DFT (PBE) gives Mo4Mn2C (space group Fd-3m) a formation energy per atom of -0.02 eV per atom.
DFT (PBE) predicts that MoCr2Tl12 (space group Cm, No. 8) has a formation energy per atom of 0.32 eV per atom.
r2SCAN meta-GGA gives GeSiO4 (space group C2221, No. 20) (remark: doubtful: it includes the strain energy of another functional's geometry) a formation energy per atom of -2.38 eV per atom.
PET-OMat-S (machine-learned potential) predicts that HfSiC2 (space group P3m1, No. 156) has a formation energy per atom of -0.09 eV per atom.